Within PET-MAD-S 1.6 (machine-learned potential), BaSrLa2Au8 (space group Immm) is found to have a formation energy of -0.9 eV/atom. Within PET-MAD-S 1.6 (machine-learned potential), Cs2RbSbF6 (space group Fm-3m) is found to have a formation energy of -2.8 eV/atom. HfCuGa2 (space group P4/mmm) was studied in r²SCAN-L, where its formation energy equals -0.4 eV/atom. Mg3PbSe4 (space group Pmmm) was studied in PBEsol, where its formation energy equals -1.0 eV/atom. TaCu2Al (space group P4/mmm) was studied in r2SCAN, where its formation energy equals -0.1 eV/atom. Tl2PbI4 (space group C2/m) was studied in MACE-MPA-0 (machine-learned potential), where its formation energy equals -0.8 eV/atom. KGaS2 (space group I4/mcm) was studied in HSE06, where its formation energy equals -1.1 eV/atom. HfTi2In3 (space group P-3m1) was studied in HSE06 (remark: doubtful: it includes the strain energy of another functional's geometry), where its formation energy equals 0.0 eV/atom. HfTaNbSi6 (space group P2) was studied in vdW-DF-cx (remark: doubtful: it includes the strain energy of another functional's geometry), where its formation energy equals -0.6 eV/atom. PdIrGe (space group P4/nmm) was studied in SevenNet-0 (machine-learned potential), where its formation energy equals -0.4 eV/atom. Within vdW-DF-cx, CdNSe3 (space group R-3) (remark: doubtful: it includes the strain energy of another functional's geometry) is found to have a formation energy of 0.2 eV/atom. Within r²SCAN+D3(BJ), GeSeSO8 (space group Cm) is found to have a formation energy of -1.1 eV/atom.